First-principles data

rev-vdW-DF2 predicts that Ag_Ti defect at a depth of 1.3 Å in Si-terminated C49-TiSi₂(021) (a < c < b, Ag relaxes to an off-lattice position) (remark: the real surface would probably be partly covered by its own adatoms) has a height h of Ag above the top atoms of the bare surface of 0.10 Å, an off-center displacement of Ag of 1.41 Å, an Ag–Si NN distance of 2.54 Å, a net charge on silver (Bader partitioning) of -0.16 e and a largest atomic displacement in the host lattice of 0.24 Å.